Calculated properties

According to mTASK, orthorhombic Mg1 Se4 Sr1 in I222 has a mean electron mass of 0.55 electron masses.
At the WC level, monoclinic Ga1 In1 S2 in C2/c shows a mean electron mass of 0.30 electron masses.
At the rev-vdW-DF2 level, trigonal Li1 P1 Sn1 in P3m1 (remark: doubtful: the gap is so narrow that the bands may be inverted) shows a mean electron mass of 0.48 electron masses.
According to DFT (PBEsol), orthorhombic In1 Se3 Y1 in Pnma has a mean electron mass of 0.34 electron masses.
According to mTASK, Ba2CdSe2F2 in P-4m2 has a mean electron mass of 0.42 electron masses.
According to TASK, monoclinic Cd2 Pb4 S3 Se3 in C2 has a mean electron mass of 0.25 electron masses.
According to r2SCAN+D3(BJ)-ATM, tetragonal Ca1 Cu2 Si1 Te4 in I-42m has a mean electron mass of 0.55 electron masses.
According to DFT (r2SCAN), orthorhombic Li2 O3 Ti1 in Cmmm has a mean electron mass of 0.94 electron masses.
At the MN12-L level, monoclinic Al4 N3 P1 in Cm shows a mean electron mass of 0.32 electron masses.
At the DFT (PBEsol) level, rhombohedral Ba6 Mg1 S8 Zn1 in R32 shows a mean electron mass of 0.87 electron masses.
At the DFT (r2SCAN) level, trigonal Cd1 Mg3 O6 Zn2 in P3m1 shows a mean electron mass of 0.37 electron masses.
According to PBEsol+D3, Cd2PbS2Te in P3m1 has a mean electron mass of 0.27 electron masses.
At the DFT (PBEsol) level, tetragonal Br1 Cl5 Cs2 Li4 in I-42m shows a mean electron mass of 0.41 electron masses.
According to AK13, AlGa3GeAs2Se in Cm has a mean electron mass of 0.12 electron masses.
At the WC level, cubic Li1 Os1 Sn1 Ta1 in F-43m shows a mean electron mass of 0.42 electron masses.
At the hybrid DFT (HSE06) level, monoclinic F1 O2 Pb1 Sc1 in P2_1/m shows a mean electron mass of 0.82 electron masses.
According to hybrid DFT (HSE06), orthorhombic Hg3 Pb1 S2 Te2 in Amm2 has a mean electron mass of 0.25 electron masses.
At the DFT (PBEsol) level, CdHgZn5Se7 in R3m (remark: doubtful: the gap is so narrow that the bands may be inverted) shows a mean electron mass of 0.05 electron masses.
According to DFT-LDA, monoclinic Al1 C1 Ga3 O4 in Cc has a mean electron mass of 0.31 electron masses.
According to DFT (r2SCAN), Zn4SSe2Te in P-4m2 has a mean electron mass of 0.13 electron masses.
At the hybrid DFT (HSE06) level, monoclinic Na2 Sc1 Se4 Y1 in P2/m (remark: doubtful) shows a mean electron mass of 0.58 electron masses.
At the DFT (PBEsol) level, NaLiCd2I6 in Cm shows a mean electron mass of 0.29 electron masses.
At the r2SCAN+rVV10 level, Sb2SeS3 in Cm shows a mean electron mass of 0.28 electron masses.
According to DFT (r2SCAN), tetragonal Hf2 O8 Ta1 Y1 in I-4m2 (remark: doubtful) has a mean electron mass of 1.39 electron masses.
At the PBEsol+D3(BJ) level, orthorhombic Ca5 Se4 Te1 in Immm (remark: doubtful) shows a mean electron mass of 0.40 electron masses.
At the HSE06+D3(BJ) level, triclinic F4 N2 V1 in P-1 (remark: doubtful) shows a mean electron mass of 9.20 electron masses.
According to DFT-LDA, tetragonal Ca2 F2 Na2 Se1 Te1 in P4mm has a mean electron mass of 0.31 electron masses.
At the DFT-LDA level, trigonal In1 O8 Sc1 W2 in P-3m1 shows a mean electron mass of 1.16 electron masses.
At the DFT-LDA level, tetragonal Ag2 B1 Ga1 S4 in I-4 shows a mean electron mass of 0.19 electron masses.
At the DFT-LDA level, rhombohedral P1 Rb1 Sn1 in R3m shows a mean electron mass of 0.12 electron masses.
According to r2SCAN-L, rhombohedral I1 Li1 Mg1 Se1 in R3m has a mean electron mass of 0.27 electron masses.
According to DFT (PBEsol), tetragonal Br1 O4 Sb2 Tl1 in P4/mmm has a mean electron mass of 0.24 electron masses.